DFT results

We ran optB88-vdW//rev-vdW-DF2 on dissociation of adsorbed Al(CH3)3F into adsorbed Al(CH3)3 and an adsorbed F atom on Al-terminated γ-TiAl(110) (remark: this method puts whole depositions too far uphill) and found that its reaction energy (each species adsorbed separately) is 0.25 eV. We ran r2SCAN with a full core hole on an O atom (neighbours Zn at 1.92 Å (which has 4 O), Zn at 1.97 Å (4 O), Zn at 2.06 Å (5 O), In at 2.14 Å (5 O)) in a-InGaZnO (In:Ga:Zn = 3:1:2) (pristine, quenched model 3, 1 eV broadening, energies calibrated against the measured ZnO peak) (remark: not checked against measurements; a learned potential made the glass) and found that its peak cross-section of the O K-edge absorption (1st of 3 peaks) is 0.99 Mb, its peak cross-section of the O K-edge absorption (2nd of 3 peaks) is 0.81 Mb and its peak cross-section of the O K-edge absorption (3rd of 3 peaks) is 0.57 Mb. We ran r2SCAN+rVV10 on a shorted capacitor of tetragonal (P4mm) PbZr0.5Ti0.5O3 (001) between SrO-ended SrIrO3(001) electrodes (17 cation planes thick, ending in (Zr,Ti)O2, ordered alloy, cubic perovskite SrIrO3 strained to fit the film, abrupt single-domain model, at the interface that the polarization points toward) (remark: not checked against measurements) and found that its areal density of contacts from the film's Ti to the electrode's Sr is 12.6 per nm², its shortest length of contacts from the film's Ti to the electrode's Sr is 3.55 Å, its mean length of contacts from the film's Ti to the electrode's Sr is 3.55 Å, its areal density of contacts from the film's Zr to the electrode's Sr is 12.6 per nm², its shortest length of contacts from the film's Zr to the electrode's Sr is 3.61 Å and its mean length of contacts from the film's Zr to the electrode's Sr is 3.61 Å. We ran r2SCAN+rVV10 on P42/nmc tetragonal HfO2, Y on 12.5% of cation sites, compensating O vacancies on 3.12% of O sites (on a (111) polar-phase template at +2% epitaxial strain, in its own energetically favored orientation, one Hf28Y4O62 quasirandom configuration) (remark: the tetragonal cell is distorted, and is tetragonal only on average) and found that its mean Bader charge of Y is 2.27 e, its mean Bader charge of Hf is 2.73 e and its mean Bader charge of O is -1.38 e.